Calculated properties

orthorhombic MnFe3Co2Ni4 (Pmm2, #25) / GGA-PBEsol (remark: doubtful) / formation energy: -0.01 eV/atom
wurtz-stannite MgCu2SiSe4, Co_Cu, 1/8 substitution / GGA-PBEsol / net spin moment of the cell: 2 μB / largest spin moment on one atom: 1.643 μB
tetragonal CaPtAl (P4/nmm, #129) / r²SCAN / density of states within about 0.2 eV of the Fermi level: 0.501 states/eV per atom
tetragonal Hf2Ni2Au (P4/mbm, #127) / PET-OMat-S (machine-learned potential) / elastic constant C44: 78.68 GPa / Poisson's ratio (Hill average): 0.328 / longitudinal speed of sound in a polycrystal: 4.216 km/s / transverse speed of sound in a polycrystal: 2.135 km/s / elastic Debye temperature: 282.1 K
rhombohedral TiNb3C2N2 (R3m, #160), H_i[0], 32-atom simulation cell, with respect to the elemental phases / r2SCAN+SOC / formation energy: 1.70 eV
Ga6Al4P8SbAs (Pm) / GFN1-xTB (tight binding) / bulk modulus: 68 GPa
monoclinic AsSe2 (C2, #5), atomically thin sheet, 2-layer / rVV10 / hole mass (harmonic mean over directions): 0.314 m_e
tetragonal SrAg2Te2 (100) surface (I4/mmm, #139), film 8.4 angstroms in thickness / r²SCAN / mean distance to the nearest neighbour: 2.851 Å / distance between the film's outermost nuclei: 7.419 Å / shortest distance between two atoms: 2.729 Å
triclinic Nb10Ga3Sn3 (P1, #1), Va_Nb[0] (next to 1 Ga, 2 Nb and 3 Sn), 32-atom simulation cell, with respect to the elemental phases / BEEF-vdW (remark: doubtful: it includes the strain energy of another functional's geometry) / formation energy: 1.69 eV
tetragonal La2ScAg (110) surface (P4mm, #99), film 15.1 angstroms in thickness / HSE / density of states within about 0.2 eV of the Fermi level: 0.983 states/eV per atom
chalcopyrite AgInS2 (I-42d), Cr substituting for In, 1 in 10 / PBEsol+DMFT / largest lasting moment of a d shell in the paramagnet: 3.242 μB / largest instantaneous moment of a d shell: 3.446 μB
ZnTiO3 (P-1), neutral Zn vacancy, 30-atom cell, from the pure elements / HSE / formation energy: 6.27 eV
rhombohedral ScVCr2O6 (R3, #146), Va_Sc[0], supercell size: 40 atoms / HSE / calculated widest gap near the Fermi level: 2.377 eV / calculated gap between filled and empty levels: 2.377 eV / net spin moment of the cell: 19 μB / largest spin moment on one atom: 2.614 μB
tetragonal MgAu2Bi (P4/mmm, #123) / HSE12s / calculated band gap: 0.00 eV
Mn4BrClI10 (Imm2) / r2SCAN+rVV10 / formation energy: -0.90 eV/atom
SiP (R3m), sheet, 4 layers / DFT-LDA / electron effective mass: 0.25 m_e